| crystal | symmetry | system | method | ionisation energy [eV] |
|---|---|---|---|---|
| InGaSSe | P-3m1 | sheet, 2 layers | PBE+D3(BJ) | 5.84 |